Calculated properties

Q: What does HSE06 give for KAlSeTe (I212121)?
A: The calculated band gap is 3.40 eV.

Task: estimate the HSE06 result for Rb₂KAu₃Bi₂ (R3̄m, #166).
Answer: calculated band gap 1.51 eV

Task: estimate the r2SCAN result for CuPtO₃ (R3̄, #148).
Answer: calculated band gap 0.00 eV

Task: estimate the HSE06 result for Y₂ZnSnO₆ (C2/m, #12) (in the Y₂ZnPtO₆ lattice).
Answer: calculated band gap 4.63 eV